DFT results

SCAN predicts that ordered InAs0.5Sb0.5 in No. 156 (remark: doubtful: it includes the strain energy of another functional's geometry) has a formation energy of -0.21 eV per atom.
DFT (PBEsol) gives ordered Hf0.5Zr0.5O2 in No. 115 a formation energy of -3.53 eV per atom.